DFT results

PET-MAD-S 1.6 (machine-learned potential) gives Cs2PbF6 (P-3m1) a lowest optical phonon at the zone centre (negative if imaginary) of 60.06 cm⁻¹. GGA-PBEsol gives In₂K₃Br₅ (I4/mmm) a lowest optical phonon at the zone centre (negative if imaginary) of 14.71 cm⁻¹. PET-OMat-S (machine-learned potential) predicts that Ni₂Co₃Fe (C2/m) has a lowest optical phonon at the zone centre (negative if imaginary) of 117.1 cm⁻¹. EAM (force field) predicts that Cu₄Pt₅Co (P4/mmm) has a lowest optical phonon at the zone centre (negative if imaginary) of 39.49 cm⁻¹. GGA-PBEsol gives BaIrIn2 (R3m) a lowest optical phonon at the zone centre (negative if imaginary) of 70.18 cm⁻¹. PET-MAD-S 1.6 (machine-learned potential) predicts that Ca6Mg5Al (Immm) has a lowest optical phonon at the zone centre (negative if imaginary) of 46.10 cm⁻¹. PET-OMAD-S (machine-learned potential) gives Pt₂YLa (Amm2) a lowest optical phonon at the zone centre (negative if imaginary) of 62.71 cm⁻¹. PET-OMat-S (machine-learned potential) predicts that CoZr₄ (Ibam) has a lowest optical phonon at the zone centre (negative if imaginary) of 34.93 cm⁻¹. MACE-MPA-0+D3(BJ) (machine-learned potential) predicts that Ca₂SCl₂ (R3̄m) has a lowest optical phonon at the zone centre (negative if imaginary) of 88.68 cm⁻¹. MACE-MPA-0 (machine-learned potential) predicts that InCuAg₄ (P4/mmm) has a lowest optical phonon at the zone centre (negative if imaginary) of 51.18 cm⁻¹. PET-OMat-S (machine-learned potential) gives IrRhCoAl3 (P4mm) a lowest optical phonon at the zone centre (negative if imaginary) of 105.6 cm⁻¹. GGA-PBEsol predicts that Sc4CS3 (I4/mmm) has a lowest optical phonon at the zone centre (negative if imaginary) of 119.9 cm⁻¹. GGA-PBEsol predicts that Sn₄AgPd₂ (R3̄m) has a lowest optical phonon at the zone centre (negative if imaginary) of 46.31 cm⁻¹. GGA-PBEsol gives In₂CuLa (Cmcm) a lowest optical phonon at the zone centre (negative if imaginary) of 62.45 cm⁻¹. PET-OMat-S (machine-learned potential) gives AgFeSc₂ (P4/mmm) a lowest optical phonon at the zone centre (negative if imaginary) of 98.00 cm⁻¹. GGA-PBEsol predicts that MoTaN (R3m) has a lowest optical phonon at the zone centre (negative if imaginary) of 109.7 cm⁻¹.